DFT results

Ca₂NbN₃ (space group C2/c, monoclinic); HSE06; shortest distance between two atoms 1.912 Å
In3AlN2As2 (space group Cm); r²SCAN; shortest distance between two atoms 2.025 Å
ZrTi2Te4 (space group C2/m); r²SCAN; shortest distance between two atoms 2.740 Å
ordered Sn₀.₅Ge₀.₅Se₀.₅Te₀.₅ (space group Cc, monoclinic); GGA-PBEsol; shortest distance between two atoms 2.588 Å
Pt₅B₂ (space group C2/c, monoclinic); r²SCAN; shortest distance between two atoms 2.098 Å
Ti₂Te₃ (space group C2/m, monoclinic); r²SCAN; shortest distance between two atoms 2.726 Å
RaCoN₃ (space group C2/m, monoclinic); r²SCAN; shortest distance between two atoms 1.170 Å
Pd₄Au₃Sn₂ (space group C2/m, monoclinic); r²SCAN; shortest distance between two atoms 2.733 Å
Pt₂Pd₂Ni₅ (space group C2/m, monoclinic); r²SCAN; shortest distance between two atoms 2.510 Å
Au6Ag5Ge (space group C2/m); r²SCAN; shortest distance between two atoms 2.896 Å
ordered CdS₀.₄Se₀.₄Te₀.₂ (space group Cm, monoclinic); HSE06; shortest distance between two atoms 2.557 Å
CdSnGe₂O₆ (space group C2/c, monoclinic); GGA-PBEsol; shortest distance between two atoms 1.724 Å